1. InBSb2(11-20) surface [P3m1], 6.1 Å film: DFT-PBEsol average nearest-neighbor distance ⟨d_NN⟩ 2.293 angstrom, slab thickness d between the centres of the outermost atoms 4.759 angstrom, closest atom–atom distance 1.704 angstrom
2. ZnTe, (10-10) film, about 7 Å thick, with Se for the outermost Te: DFT-PBEsol calculated smallest direct gap 1.836 eV